Computed values

Within DFT-r2SCAN, the V_B–O complex in NbB2 [P6/mmm, #191] (remark: not checked against measurements; the real crystal is probably full of vacancies, unlike this ideal one) is found to have a log10 of the vacancies per host atom needed to trap half of the O (100 °C) of -14.8, a log10 of the vacancies per host atom needed to trap half of the O (400 °C) of -8.6 and a log10 of the vacancies per host atom needed to trap half of the O (800 °C) of -5.8.

A Zn atom (bonded to 4 O; 2.52 Å from the defect) at interstitial H (charge -1; as a hydroxyl; nearest metals Zn at 2.3 Å, Zn at 2.5 Å, Zn at 2.8 Å, Zn at 3.0 Å and Zn at 3.4 Å) in amorphous gallium zinc oxide with an atomic Ga:Zn ratio of 1:5 was studied in HSE06 on r²SCAN geometries (remark: such values missed their lab check; a learned potential made the glass; metals trap two of the electrons, and in HSE06 such forms are almost never as stable as charge +1; includes a lasting rearrangement of the glass), where its quadrupole coupling C_Q of ⁶⁷Zn equals -23.9 MHz.